In-Zn-O in the amorphous phase (In:Zn at. ratio 1:3), Zn atom (bonded to 4 O; 3.44 Å from the defect) at an O vacancy (charge +2; the missing O was bonded to 1 In and 3 Zn; nearest metals Zn at 2.1 Å, Zn at 2.1 Å, In at 2.5 Å, Zn at 2.8 Å and In at 3.3 Å)
functional: r2SCAN
remark: not checked against measurements; a learned potential made the glass; without the cell's charged background, about 0.2 eV higher per unit of positive charge; with the core hole its sign may differ
initial-state Zn 1s core-level binding energy shift relative to the Zn average in the defect-free film: 0.36 eV
initial-state Zn 1s core-level binding energy shift relative to the same atom in the defect-free structure: 0.28 eV

amorphous Ga-Zn oxide (Ga:Zn = 1:2), Zn atom (neighbours O at 1.85, 1.87 and 2.02 Å; nearest metal Zn at 2.80 Å; 2.31 Å from the defect) at an O vacancy (charge +2; the missing O was bonded to 1 Ga and 3 Zn; nearest metals Ga at 2.1 Å, Zn at 2.3 Å, Zn at 2.4 Å, Zn at 2.5 Å and Zn at 3.2 Å)
functional: r2SCAN
remark: not checked against measurements; a learned potential made the glass; without the cell's charged background, about 0.2 eV higher per unit of positive charge; with the core hole its sign may differ
initial-state Zn 1s core-level binding energy shift relative to the Zn average in the defect-free film: 0.96 eV
initial-state Zn 1s core-level binding energy shift relative to the same atom in the defect-free structure: 0.98 eV